Computed values

Q: What does rev-vdW-DF2 give for the reaction Ru(cymene)(chd)* → Ru(chd)* + cymene* on Ru(0001) precovered with 5.0 O per nm² (1.59 nm² cell, chd: 1,3-cyclohexadiene, cymene: p-cymene) (remark: DFT didn't follow the whole path)?
A: The transition-state Ru–C bond length for the bond being broken is 2.40 Å, the magnitude of the TS imaginary frequency with the slab atoms held fixed is 53 1/cm, the Bader charge on the adsorbate in the transition state (net) is 0.12 e and the zero-point vibrational energy correction to the forward reaction barrier is -0.12 eV.